Simulation summary

crystal & space group & system & theory & remark & result \\
\hline
m-hafnium dioxide & - & Sr at the Hf position, overall spin moment 2 μB when the defect charge is +2, 1 μB when it is +1, metastable arrangement when it is +1 & DD-r2SCAN & the host also self-traps holes; such values missed their lab check & vertical absorption energy for exciting a valence band electron to the defect at charge +2 2.41 eV \\
α-aluminium oxide & No. 167 & interstitial Ru, μ$_{tot}$(q = 0) = 2 μB, μ$_{tot}$(q = -1) = 1 μB & DD-r2SCAN & the spin is unsure; a lower electronic state was found; one charge is never the lowest (negative U); such values missed their lab check & vertical photoionization energy for electron emission from charge state -1 4.74 eV; classical (Franck-Condon) emission energy for radiative hole capture at charge -1 5.41 eV \\
α-quartz silicon dioxide & - & C at the O position, μ$_{tot}$(q = -1) = 1 μB, μ$_{tot}$(q = -2) = 0 μB & r2SCAN meta-GGA & such energies were too low in their lab check & vertical photoionization energy for electron emission from charge state -2 3.37 eV; classical (Franck-Condon) emission energy for radiative hole capture at charge -2 3.24 eV \\
elemental silicon & - & interstitial Co, μ$_{tot}$(q = +1) = 2 μB, μ$_{tot}$(q = 0) = 1 μB & HSE06 hybrid DFT & the spin is unsure; a lower electronic state was found; such energies were too low in their lab check & vertical photoionization energy for electron emission from charge state 0 0.20 eV; classical (Franck-Condon) emission energy for radiative hole capture at charge 0 0.94 eV \\
monoclinic zirconium oxide & - & Te at the O position, O site type: 3 × Zr at mean 2.09 Å, spin polarization 0 μB at q = 0 and 1 μB at q = -1 & DD-r2SCAN & such values missed their lab check & vertical photoionization energy for electron emission from charge state -1 1.59 eV \\
zinc-blende SiGe & - & interstitial B, alloy with ordered site occupancy, spin-only moment 0 μ_B at charge state +1, 1 μ_B at charge state 0, higher-energy metastable configuration at charge state 0 & HSE06 hybrid DFT & one charge is never the lowest (negative U); such energies were too low in their lab check & vertical photoionization energy for electron emission from charge state 0 0.25 eV; classical (Franck-Condon) emission energy for radiative hole capture at charge 0 0.84 eV \\
gallium(III) nitride & - & pair made of interstitial H and a N monovacancy, μ$_{tot}$(q = +1) = 1 μB, μ$_{tot}$(q = 0) = 0 μB & r2SCAN meta-GGA & one charge is never the lowest (negative U); such energies were too low in their lab check & vertical photoionization energy for electron emission from charge state 0 1.83 eV; classical (Franck-Condon) emission energy for radiative hole capture at charge 0 0.53 eV \\
beta-trisilicon tetranitride & - & Sb at the N position, N site type: 3 × Si at mean 1.74 Å, spin polarization 0 μB at q = -2 and 1 μB at q = -3 & r2SCAN meta-GGA & it has rearranged away from the named sites; one charge is never the lowest (negative U); such energies were too low in their lab check & vertical photoionization energy for electron emission from charge state -3 1.48 eV; classical (Franck-Condon) emission energy for radiative hole capture at charge -3 3.51 eV \\
monoclinic indium gallium zinc oxide & No. 10 & pair made of an O monovacancy and an O monovacancy, no cation disorder, O site with first shell of 2 Ga + 2 Zn at mean distance 1.99 Å and O site with first shell of 2 Ga + 2 Zn at mean distance 1.99 Å, net spin moment 1 μB in charge state +1 and 0 μB in charge state 0, charge state +1 being a metastable configuration & r2SCAN meta-GGA & one charge is never the lowest (negative U); such energies were too low in their lab check & vertical photoionization energy for electron emission from charge state 0 1.46 eV; classical (Franck-Condon) emission energy for radiative hole capture at charge 0 0.33 eV \\
beta-gallia & - & Ni at the Ga position, Ga site type: 6 × O at mean 2.00 Å, spin polarization 0 μB at q = +1 and 1 μB at q = 0 & r2SCAN meta-GGA & the host also self-traps holes; such energies were too low in their lab check & vertical absorption energy for exciting a valence band electron to the defect at charge +1 1.67 eV \\
4H-carborundum & - & S at the C position, at the h site of C, total magnetic moment 1 μ_B for q = +1 and 0 μ_B for q = 0 & r2SCAN meta-GGA & such energies were too low in their lab check & vertical photoionization energy for electron emission from charge state 0 0.76 eV; classical (Franck-Condon) emission energy for radiative hole capture at charge 0 1.85 eV \\
HfZrO4 & Pc & Mg on Hf's site, net spin 1 μB at charge -1 and 0 μB at charge -2 & r2SCAN meta-GGA & one charge is never the lowest (negative U); the host also self-traps holes; such energies were too low in their lab check & vertical absorption energy for exciting a valence band electron to the defect at charge -1 1.58 eV \\
c-boron nitride & - & O at the N position, μ$_{tot}$(q = +1) = 0 μB, μ$_{tot}$(q = 0) = 1 μB & DD-r2SCAN & one charge is never the lowest (negative U); such values missed their lab check & vertical photoionization energy for electron emission from charge state 0 1.94 eV; classical (Franck-Condon) emission energy for radiative hole capture at charge 0 4.75 eV \\
hafnon (hafnium orthosilicate) & - & P at the Si position, μ$_{tot}$(q = -1) = 0 μB, μ$_{tot}$(q = -2) = 1 μB & HSE06 hybrid DFT & it has rearranged away from the named sites; one charge is never the lowest (negative U); such energies were too low in their lab check & vertical photoionization energy for electron emission from charge state -2 2.51 eV; classical (Franck-Condon) emission energy for radiative hole capture at charge -2 4.73 eV \\